{"formula": "W2AlGaB2", "sg": "C2, monoclinic", "case": "Al-site Ge (Ge_Al), 1 out of 5", "xc": "DFT (r2SCAN)", "lattice parameter a [Å]": 3.218, "unit cell dimension b [Å]": 13.76, "lattice parameter c [Å]": 3.132, "avg. dopant–NN distance [Å]": 2.353, "volume change per atom [%]": 0.217}
{"formula": "In3Ga5N8", "sg": "P3m1, trigonal", "case": "neutral antisite In on the Ga sublattice (In_Ga) (site 5 of 5), 48-atom supercell, referenced to the pure elements", "xc": "DFT-PBEsol", "formation energy [eV]": 1.10}
{"formula": "Ni2FePt", "sg": "P4/mmm, tetragonal", "xc": "DFT (r2SCAN)", "remark": "doubtful: it includes the strain energy of another functional's geometry", "formation energy referenced to the P4/mmm phases of NiFe and NiPt [meV/atom]": -125.4}
{"formula": "Sn2S3Se", "sg": "P3m1, trigonal", "case": "S-site As (As_S) (site 2 of 3), +1% biaxial strain in the (0001) plane, 1/12 doping", "xc": "revPBE+D3(BJ)", "remark": "doubtful", "net spin magnetization integrated over the cell [μB]": 0.109, "largest local spin magnetic moment μ_spin [μB]": 0.021}
{"formula": "Ti2TaWCo8", "sg": "P3m1, trigonal", "xc": "vdW-DF-C09", "remark": "doubtful: it includes the strain energy of another functional's geometry", "formation energy from the elements [eV per atom]": -0.24}
{"formula": "ScGe2SbS5", "sg": "P3m1, trigonal", "case": "atomically thin sheet, thickness of 2 layers", "xc": "hybrid DFT (HSE06)", "remark": "doubtful: the step to a band edge, which was taken from another method's bands, may not hold here", "calculated band gap [eV]": 0.00}
{"formula": "B2 HfCo (1 1 0) surface", "case": "13.4 Å slab", "xc": "DFT-PBE", "work function [eV]": 3.98}
{"formula": "HfZr5N6", "sg": "Pmmm, orthorhombic", "case": "N-site C (C_N) (site 4 of 4), 1 out of 12", "xc": "DFT-PBE", "remark": "doubtful: it includes the strain energy of another functional's geometry", "energy of substitution [eV]": 1.36}